Calculated properties

Formula & Method & Density of electronic states g(E) within roughly 0.4 eV on either side of the Fermi level [states/eV per atom] \\
\hline
μ-Nb7Co6 & DFT-PBEsol & 1.065 \\